{"formula": "CrPd2O6", "case": "neutral O vacancy (next to 1 Cr and 2 Pd) in a sheet, 27-atom cell", "xc": "HSE", "ionisation energy [eV]": 8.5}
{"formula": "GaAlSb2", "sg": "C222", "xc": "rev-vdW-DF2", "near-Fermi-level density of states (DOS, window half-width ≈ 0.4 eV) [states/eV per atom]": 0.394}
{"formula": "Ta3NbP4", "sg": "Pmm2", "case": "neutral P vacancy (site 1 of 4), 32-atom cell", "xc": "GGA-PBEsol", "near-Fermi-level density of states (DOS, window half-width ≈ 0.4 eV) [states/eV per atom]": 0.301}
{"formula": "Al3InNPAs2", "sg": "Pmm2", "xc": "GAM", "theoretical band gap [eV]": 0.4}